Simulation summary

## t-phase HfO2 (P42/nmc) with 3.12% Ba (cation-site basis) and 1.56% compensating O vacancies (O-site basis), film constrained in plane to the (111) net of the polar phase, biaxially strained by 0%, own lowest-energy orientation, alloy modeled by one Hf31BaO63 SQS
PBEsol results
remark: not checked against measurements; the tetragonal cell is distorted, and is tetragonal only on average
average ion-clamped dielectric constant ε∞: 5.16

## Rh [Fm-3m], free-standing wire, 0.64 nm across and running along [100],, 9 atoms/cell
PBEsol + non-self-consistent spin-orbit coupling on rescaled r²SCAN geometries results
remark: functionals differ widely on its moments
g(EF), electronic density of states per atom at the Fermi level: 2.17 states/(eV atom)

## reaction Ru(Me-amd)* → Ru(CH3NC(CH2)NCH3)* + H* on Ru(10-11), Me-amd: N,N'-dimethylacetamidinate
optB88-vdW//rev-vdW-DF2 results
remark: this method puts whole depositions too far uphill
surface reaction energy ΔE, each adsorbate in its own cell: -0.31 eV

## amorphous Ga2O3, O atom (bonded to 3 Ga; 2.55 Å from the defect) at interstitial H (charge -1; as H on metal; nearest metals Ga at 1.5 Å, Ga at 2.9 Å, Ga at 2.9 Å, Ga at 3.0 Å and Ga at 3.3 Å)
r2SCAN results
remark: such values missed their lab check; a learned potential made the glass; usually not the lowest form at this charge
¹⁷O QCC (C_Q): 5.62 MHz
electric-field-gradient (EFG) asymmetry η: 0.42

## aqueous cleavage of the Ge-Si bond of GeH-Si at a corner of a ten-atom cage cut from silicon and capped with H, as on a (111) face, with Si elsewhere (a cluster model of SiGe) by F⁻, 1 M etchant, 3 more waters treated explicitly, direct channel with no intermediate adduct, distinct from the lowest-lying path found
ωB97M-V/SMD//B3LYP-D4 results
remark: this method missed its lab check; rough, as a constrained structure stands in for a saddle; ωB97M-V's barriers for Ge and SiGe are far above those from measured etch rates
ΔG‡ at 25 °C (maximum rise in G from the reactants or any prior minimum): 169.2 kJ/mol

## hydroxylated monoclinic HfO2(-111), with 2.3 terminal OH and 2.3 bridging OH per nm², surface O atom (bonded to 2 H and Hf; donating an H bond to O; 0.2 Å above the adsorbate-free surface's top heavy atom) beside intact adsorbed (3-aminopropyl)triethoxysilane, coverage 0.76 per nm²
r²SCAN ΔSCF on r²SCAN+rVV10 geometries results
remark: its lab check passed, but had no case like this; partly dissociated, with a bond stretched by over 18%; a bond of the surface opens
O 1s core ionization energy (relative to the vacuum level of the surface with no adsorbate, calibrated using one experimental peak): 538.98 eV
EB(O 1s) − EB(substrate O 1s): 3.78 eV
O 1s initial-state shift vs. the substrate line: 1.96 eV
final-state (screening) contribution to the O 1s binding energy shift from the substrate line: 1.82 eV

## clean α-Al2O3(0001) surface, ordered monolayer of the alcohol C12H26O (R-OH → RO* + H*, R = dodecyl, H* on a surface anion), 5.11 × 10¹⁴ molecules/cm², 1 per cell
rev-vdW-DF2 results
remark: this kind of calculation missed its lab check; such changes were mostly too negative
work function change upon coating (vacuum level shift, no band bending): 1.28 eV

## Al2O3-covered GaN(0001), Al atom (bonded to 4 O at 1.76 to 1.85 Å; 4.8 Å into the amorphous Al2O3 from the interface at the Ga face (0001) of GaN) in a stack
PBEsol ΔSCF on HSE06 geometries results
remark: atoms' shifts narrowly missed their lab check; one small model of the interface; the glass has partly ordered; the frozen core made Al's shifts 12% off in test molecules
Al 2p core-electron binding energy shift (ΔCEBE), with the a-Al2O3 interior average set to zero: 0.37 eV
initial-state component of the aluminum 2p chemical shift from the mean peak position inside the amorphous Al2O3: 0.33 eV
Al 2p final-state shift vs. the mean BE inside the a-Al2O3 layer: 0.04 eV

## sp²-hybridized amorphous BN, one N2 molecule
rev-vdW-DF2 on r²SCAN+rVV10 geometries results
remark: not checked against measurements; the glass is a bond-switching model; for the intact gas, which may also react with the glass
dissolution energy at the most favourable site (referenced to the free gas, negative for binding, 5-cell median): -0.27 eV

## wurtzite Zn0.67Mg0.33O with La on 12.5% of the cation sites and compensating vacancies on 6.25% of the cation sites, stress-free, one quasi-random Zn23Mg16La6O48 cell, single domain
HSE06 results
remark: not checked against measurements
33 component of the piezoelectric stress tensor e: 1.18 C/m2
31 component of the piezoelectric stress tensor e: -0.39 C/m2
15 component of the piezoelectric stress tensor e: -0.34 C/m2
clamped-film piezoelectric coefficient e31,f: -0.94 C/m2

## SiH3Cl(ads) → SiH2Cl(ads) + H(ads) on tetragonal MoSi2(110) (Mo/Si termination)
rev-vdW-DF2 results
remark: not checked against measurements
surface reaction energy ΔE, each adsorbate in its own cell: 0.14 eV

## polar orthorhombic (Pca21) HfO2 with Ca on 3.12% of the cation sites and compensating vacancies on 1.56% of the O sites, (001) film at 0% biaxial strain, one quasi-random Hf31CaO63 cell, single domain, axis 1 the long one and 3 along the polarization as counted from fluorite
LDA results
remark: not checked against measurements
C44: 91 GPa
C55: 93 GPa
C66: 130 GPa